Computed values

Crystal	Space group	System	Theory	Remark	Result
AlAu3O6	C2/m	uniaxial strain ∥ [010]: -1%	DFT (PBEsol)	-	energy relative to the unstrained cell 0.914 meV/atom; uniaxial stress, positive in tension -2.162 GPa
La4NiO8	Cmmm	[010]–[001] shear strain: +4.5%	DFT (PBEsol)	-	energy relative to the unstrained cell 1.769 meV/atom; shear stress 3.183 GPa
CaAl2Te4	I422	(110) plane strained biaxially by +1%	DFT (PBEsol)	-	energy relative to the unstrained cell 1.233 meV/atom; mean in-plane stress, positive in tension 0.714 GPa
Rb2K2ZnP2	R-3m	uniaxial strain ∥ [1-100]: +3.6%	DFT (LDA)	-	energy relative to the unstrained cell 3.896 meV/atom; uniaxial stress, positive in tension 1.020 GPa
Nb2Mo5	C2/m	(001) plane strained biaxially by -1.5%	PET-OMAD-S (machine-learned potential)	-	energy relative to the unstrained cell 8.569 meV/atom; mean in-plane stress, positive in tension -5.833 GPa
Ta2Ir5RuGe4	I4/mmm	+2.4% biaxial strain in the (001) plane, other dimensions held	DFT (r2SCAN)	doubtful	energy relative to the unstrained cell 29.57 meV/atom
Pb4Sn2S3Se3	Cm	(100) plane strained biaxially by -1%	optB88-vdW	-	energy relative to the unstrained cell 0.950 meV/atom; mean in-plane stress, positive in tension -0.430 GPa
Co4Ni	Immm	-1% biaxial strain in the (100) plane	PET-OMat-S (machine-learned potential)	-	energy relative to the unstrained cell 2.534 meV/atom; mean in-plane stress, positive in tension -3.764 GPa
cinnabar (mercury(II) sulfide)	-	(11-20) plane strained biaxially by +0.75%	SevenNet-0+D3(BJ) (machine-learned potential)	-	energy relative to the unstrained cell 0.426 meV/atom; mean in-plane stress, positive in tension 0.377 GPa
PbHfS3	R-3	[11-20]–[0001] shear strain: +0.75%	DFT (PBEsol)	-	energy relative to the unstrained cell 0.081 meV/atom; shear stress 0.147 GPa
Bi2Te3	Fdd2	-1% biaxial strain in the (100) plane	DFT (PBEsol)	-	energy relative to the unstrained cell 0.797 meV/atom; mean in-plane stress, positive in tension -0.372 GPa
H-type lanthanum pyrosilicate	P-1	uniaxial strain ∥ [010]: -1.5%	PET-MAD-S 1.6 (machine-learned potential)	-	energy relative to the unstrained cell 1.383 meV/atom; uniaxial stress, positive in tension -2.295 GPa